First-principles data

CuNb6Ru5 [Immm]; r2SCAN; average interband ε₂ between 800 and 2500 nm: 52
Al3Mn4Ti [P4/mmm]; r2SCAN; average interband ε₂ between 800 and 2500 nm: 26
BS2Zr3 [C2/m]; r2SCAN; average interband ε₂ between 800 and 2500 nm: 32
C7MoSc12 [R-3]; r2SCAN; average interband ε₂ between 800 and 2500 nm: 21
FePt3 [P6_3/mmc]; r2SCAN; average interband ε₂ between 800 and 2500 nm: 38
Al3Co [C2/m]; r2SCAN; average interband ε₂ between 800 and 2500 nm: 20
AlGe2Y [I4/mmm]; r2SCAN; average interband ε₂ between 800 and 2500 nm: 27
Ga5Hf3 [Cmcm]; r2SCAN; average interband ε₂ between 800 and 2500 nm: 32
NSc2Si2Y2 [I4/mmm]; r2SCAN; average interband ε₂ between 800 and 2500 nm: 18
BSnTa2 [P6_3/mmc]; r2SCAN; average interband ε₂ between 800 and 2500 nm: 26
marcasite-type CuSe2; r2SCAN; average interband ε₂ between 800 and 2500 nm: 11
Ag4Au3Pd2 [C2/m]; r2SCAN; average interband ε₂ between 800 and 2500 nm: 21